Simulation summary

Task: estimate the optB88-vdW result for the lithium gallium germanide LiGaGe (space group F-43m, no. 216).
Answer: density of states within about 0.2 eV of the Fermi level 0.040 states/eV per atom